Simulation summary

formula, symmetry, system, theory, remark, result
trigonal PdPt2NiGe2, P3m1, -, HISS, -, electronic density of states near the Fermi level (within about 0.4 eV) 0.245 states/eV per atom
Ta5Te2, -, "Sb-on-Ta substitution (next to 13 Ta and 1 Te) in a sheet, 1-in-20 replacement", PBEsol, -, electronic density of states near the Fermi level (within about 0.4 eV) 0.632 states/eV per atom
WTa4Nb2, Cm, -, WC, -, electronic density of states near the Fermi level (within about 0.4 eV) 1.185 states/eV per atom
orthorhombic La2Pd4Sn3Ge, C222, "Zn-on-Sn substitution (4-fold site), 1-in-9 replacement", BEEF-vdW, -, electronic density of states near the Fermi level (within about 0.4 eV) 0.608 states/eV per atom
Ba2ScPbO6, Fm-3m, -, r2SCAN+SOC, "doubtful: the average over energy may be far from the value at the Fermi level itself, and can even change the other way", electronic density of states near the Fermi level (within about 0.4 eV) 0.744 states/eV per atom
hexagonal NiCu, P6_3/mmc, "neutral Ni vacancy, supercell size: 36 atoms", PBEsol, doubtful, electronic density of states near the Fermi level (within about 0.4 eV) 1.144 states/eV per atom; M_tot per cell 3.456 μ_B
tetragonal Ti2CrRh, P4/mmm, "neutral antisite Ti on the Rh sublattice, supercell size: 32 atoms", WC, -, electronic density of states near the Fermi level (within about 0.4 eV) 0.930 states/eV per atom
monoclinic Sn4AsSeS2, P2/m, -, r2SCAN+rVV10, -, electronic density of states near the Fermi level (within about 0.4 eV) 0.338 states/eV per atom
C15 TiCo2, Fd-3m, "Na substituting for Ti, 1 in 8", r2SCAN+SOC, -, electronic density of states near the Fermi level (within about 0.4 eV) 1.288 states/eV per atom
rhombohedral Ti3Mo2Al2C3, R3m, "neutral Al vacancy (next to 6 Al and 6 Ti), supercell size: 40 atoms", r²SCAN, -, electronic density of states near the Fermi level (within about 0.4 eV) 0.519 states/eV per atom
Sr2MgCu3As4, P-4m2, "P substituting for As (site 2 of 3), 1 in 16", r2SCAN+rVV10, -, electronic density of states near the Fermi level (within about 0.4 eV) 0.152 states/eV per atom
orthorhombic MgHf3N, Cmcm, -, r²SCAN, -, electronic density of states near the Fermi level (within about 0.4 eV) 0.553 states/eV per atom
Sc4Rh2PtGa, R-3m, "Zn substituting for Ga, 1 in 4", HSE06, -, electronic density of states near the Fermi level (within about 0.4 eV) 0.381 states/eV per atom
monoclinic Hf2Zr3TiFeSe2, Cm, -, mBEEF, -, electronic density of states near the Fermi level (within about 0.4 eV) 0.723 states/eV per atom
MnNi6In, P4/mmm, -, r²SCAN, -, electronic density of states near the Fermi level (within about 0.4 eV) 0.687 states/eV per atom; spin polarization near the Fermi level -39.72 %; largest atomic spin magnetic moment 3.613 μ_B
hexagonal WC, P-6m2, "Au substituting for W, 1 in 18", HSE06, -, electronic density of states near the Fermi level (within about 0.4 eV) 0.150 states/eV per atom
Fr2KCdF6, I4/m, "neutral F vacancy (site 2 of 2), 30-atom cell", SG4, doubtful: a label or description may not fit the structure that was computed, electronic density of states near the Fermi level (within about 0.4 eV) 0.573 states/eV per atom
Zr2RhPt3Si4, P-4m2, -, HSE12s, -, electronic density of states near the Fermi level (within about 0.4 eV) 0.167 states/eV per atom
monoclinic Ga3NAsSb, Cm, "neutral antisite Sb on the Ga sublattice (site 1 of 3), supercell size: 36 atoms", PBEsol, -, electronic density of states near the Fermi level (within about 0.4 eV) 0.194 states/eV per atom
PtNi2Cu3Al6, Fmm2, "Fe substituting for Al (next to 6 Al, 2 Cu, 4 Ni and 2 Pt), 1 in 12", r²SCAN, -, electronic density of states near the Fermi level (within about 0.4 eV) 0.306 states/eV per atom; spin polarization near the Fermi level -17.82 %; M_tot per cell 3.598 μ_B; largest atomic spin magnetic moment 3.130 μ_B
tetragonal LaMoN2, P4/mmm, -, LDA, -, electronic density of states near the Fermi level (within about 0.4 eV) 0.346 states/eV per atom
rhombohedral Bi3Se4, R-3m, -, r2SCAN+D3(BJ)-ATM, -, electronic density of states near the Fermi level (within about 0.4 eV) 0.356 states/eV per atom
Ti3Pt, Pm-3n, -, HSE06, -, electronic density of states near the Fermi level (within about 0.4 eV) 0.845 states/eV per atom
tetragonal WRh2, I4_1/amd, -, PBEsol, -, electronic density of states near the Fermi level (within about 0.4 eV) 0.781 states/eV per atom
LaPd8In2, P-1, -, HSE06, -, electronic density of states near the Fermi level (within about 0.4 eV) 0.317 states/eV per atom
rhombohedral Ti5Al2CN2, R-3m, "neutral Ti vacancy (next to 3 C), supercell size: 40 atoms", HISS, -, electronic density of states near the Fermi level (within about 0.4 eV) 0.425 states/eV per atom
orthorhombic Mg2Pt5Sb, Pbam, -, MS-B86bl, -, electronic density of states near the Fermi level (within about 0.4 eV) 0.362 states/eV per atom
tetragonal YNi4As2, P4_2/mnm, -, HSE06, -, electronic density of states near the Fermi level (within about 0.4 eV) 0.510 states/eV per atom
cubic V6FeIr, Pm-3, -, HSE06, -, electronic density of states near the Fermi level (within about 0.4 eV) 0.464 states/eV per atom
hexagonal Ta3AlB8, P6/mmm, "Ti-on-Ta substitution (site 1 of 2), 1-in-12 replacement", HSE12s, -, electronic density of states near the Fermi level (within about 0.4 eV) 0.218 states/eV per atom
tetragonal CoNi2Sb, P4/mmm, -, optB88-vdW, -, electronic density of states near the Fermi level (within about 0.4 eV) 0.893 states/eV per atom
tetragonal Ta2NbIr, P4_2/mmc, "Ag-on-Ir substitution, 1-in-8 replacement", v2-sregTM, -, electronic density of states near the Fermi level (within about 0.4 eV) 0.712 states/eV per atom